First-principles data

dissociative attachment of a free electron to an isolated ReI molecule producing Re and I⁻; ωB97M-V//ωB97X-D3(BJ) (remark: not checked against measurements; a ground state's spin is unsure); thermochemical threshold energy at 0 K: -1.23 eV
bare W(110), Mo(CO)6 adsorbed on a full inhibitor layer of methanesulfonic acid (bound by MeSO3H → CH3SO3* + ½ H2; 6.1 per nm²), 1.48 nm² cell, gas at 10 Pa; transition-state theory on r2SCAN+rVV10 (remark: not checked against measurements; with estimated vibrations); log10 of the equilibrium fractional coverage by the intact molecule, ignoring reactions (250 °C): -9.8
non-crystalline In–Ga–Zn oxide with [In]:[Ga]:[Zn] = 5:1:3, O atom (of a hydroxyl; neighbours In at 2.13 Å (which has 6 O), In at 2.15 Å (4 O), In at 2.31 Å (5 O); H at 0.992 Å; 0.99 Å from the defect) at interstitial H (charge -1; as a hydroxyl; nearest metals Ga at 2.4 Å, In at 2.4 Å, In at 2.7 Å, Ga at 2.9 Å and In at 2.9 Å); LAK on r2SCAN geometries (remark: such values missed their lab check; a learned potential made the glass; the structure isn't a minimum in HSE06; metals trap two of the electrons, and in HSE06 such forms are almost never as stable as charge +1; includes a lasting rearrangement of the glass); quadrupole coupling C_Q of ¹⁷O: -4.73 MHz; field-gradient asymmetry η: 0.60
the reaction Ni(C2H5)Cl* → NiCl* + C2H5* on Ni(111); rev-vdW-DF2 (remark: this method missed its lab check); activation barrier from the adsorbed reactant: 0.53 eV
CH3C(C)C(CH)CH3* on Ru(0001); rev-vdW-DF2; net Bader charge on the adsorbate: -0.84 e; work function change on adsorption (one adsorbate per 1.02 nm²): -0.79 eV; highest harmonic wavenumber of the adsorbate: 3025 cm-1
3C-silicon carbide, Cr_i; r2SCAN with HSE06 band edges (remark: a lower state may be missing); zero phonon line (electron capture at charge +2): 1.37 eV; relaxation energy (electron capture at charge +2): 0.30 eV; mean phonon energy (electron capture at charge +2): 90 meV; lower bound on the Huang Rhys factor (electron capture at charge +2): 3.3; classical barrier to nonradiative capture (electron capture at charge +2): 0.97 eV; emission width at 300 K (electron capture at charge +2): 0.40 eV
Nb on W(110) in pseudomorphic registry; r2SCAN+rVV10 (remark: this method missed its lab check on wetting); energy per atom to add monolayer 1 from the unstrained bulk metal (negative if it wets): -0.64 eV; energy per atom to add monolayer 2 from the unstrained bulk metal: -0.08 eV; energy per atom to add monolayer 3 from the unstrained bulk metal: 0.05 eV; change in surface energy from the first monolayer, against the bulk metal: -1.46 J/m²; binding energy per atom of the first monolayer against free atoms (positive if bound): 7.40 eV; energy per atom to bury the first monolayer under the substrate's top layer: 0.45 eV
O-terminated TiN(111) with 1 ML O on the sites of the next N layer and H on 1/3 of the O atoms, reaction O-H* + MoO2Cl2 → O-MoO2Cl* + HCl at a full inhibitor layer of trimethoxy(propyl)silane (bound by Si(nPr)(OMe)3 + H* → SiC5H13O2* + CH4O; 1.8 per nm²), simulation cell cross-section 1.62 nm²; r2SCAN+rVV10 (remark: not checked against measurements; from a constrained structure, not a true saddle; other bonds change too; the products lie above the transition state); transition-state energy (relative to the separated reactants): -0.59 eV; shift of the transition-state energy by the inhibitor (inhibited less uninhibited surface, each at its best site): -0.26 eV
clean Cu2O(111) surface, ordered monolayer of the phosphonic acid C11H26NO3P (R-PO(OH)2 → RPO3H* + H*, R = 11-aminoundecyl, H* on a surface anion), 4.84 molecules per square nanometre, with 3 in the computational cell; r2SCAN+rVV10 on rev-vdW-DF2 geometries (remark: this kind of calculation missed its lab check; such changes were mostly too negative; a non-stoichiometric surface may be more stable; not every molecule is bonded to the surface; protons moved, so the layer isn't quite the equation's product; includes a rearrangement of the surface); change in work function on coating (the step in the vacuum level, with no band bending): -1.61 eV
gas-phase reaction Al(iPr-amd)(CH3)2 → Al(CH3)3 + CH3CH(CH3)NCNCH(CH3)CH3, iPr-amd: N,N'-diisopropylacetamidinate; r2SCAN-D4//PBE0-D3(BJ) (remark: not checked against measurements); reaction enthalpy at 298 K: 261.7 kJ/mol
free pair of neutral rubidium and lead atoms, lowest-lying state found, taken as positive with the positive pole at Pb; scalar-relativistic r2SCAN; dipole moment (1.4 Å apart): -6.64 D; dipole moment (1.5 Å apart): -6.86 D; dipole moment (1.6 Å apart): -6.97 D; dipole moment (1.8 Å apart): -7.04 D; dipole moment (2 Å apart): -7.09 D; dipole moment (2.2 Å apart): -7.24 D
tetragonal (P42/nmc) HfO2 with N on 1.56% of the anion sites and F on 1.56% of the anion sites, no applied stress or strain, modeled with a Hf32O62NF cell; r2SCAN+rVV10; effective coordination number of Hf: 6.6; mean bond length of Hf: 2.138 Å; effective coordination number of O: 3.3; mean bond length of O: 2.137 Å; effective coordination number of F: 2.8; mean bond length of F: 2.194 Å
methylated amorphous SiO2 (a model of SiOCH), with 2.8 Si-CH3 and 1.4 OH per nm², 1-hexyne adsorbed, 1.45 nm² cell; transition-state theory on HSE06-D3(BJ)//r2SCAN+rVV10 (remark: not checked against measurements; one patch of a glass that a learned potential made; the slab may have a lower form); Arrhenius activation energy of molecular desorption (250 °C): 0.76 eV; log10 of the rate constant of molecular desorption in s⁻¹ (150 °C): 8.1; log10 of the rate constant of molecular desorption in s⁻¹ (250 °C): 9.9; log10 of the rate constant of molecular desorption in s⁻¹ (350 °C): 11.0; log10 of the rate constant of molecular desorption in s⁻¹ (450 °C): 11.9
O-vacancy defect near the interface of an amorphous HfO2 film on amorphous Al2O3, 0.9 Å into the amorphous Al2O3 from interface 1, total charge +2, reaction: H in the O vacancy + H on a nearby anion → the vacancy + H2; HISS (remark: one path at one site in one model; not checked against measurements); reverse barrier: 2.25 eV
AlSb (space group F-43m), Si on Al's site, charge +1, no free-carrier scattering; r2SCAN + T-matrix and Boltzmann transport (remark: this method missed its lab check on dopants that give free carriers; the defect's scattering is probably a little low); threshold defect concentration (lowering the lattice thermal conductivity at 300 K by 10%): 3e+19 cm⁻³; threshold defect concentration (lowering the lattice thermal conductivity at 300 K by 50%): 5.5e+20 cm⁻³
Sn-O bond-breaking step in wet etching of a tin-oxo resist by aqueous HCl (cluster model Sn(CH3)(OH)2-OSn(OH)2CH3), 3 additional explicit water molecules, 1 M preassociated etchant, incoming ligand binds to the metal first; r2SCAN-D4/SMD//B3LYP-D4 (remark: this method missed its lab check; the vibrations don't confirm a saddle; includes the metal's uptake of water; the metal may hold too few waters; forms with a further bridge, which can be much lower, were left out); Gibbs energy of the second transition state relative to the separated reactants (Sn-O breaks, 25 °C): -49.7 kJ/mol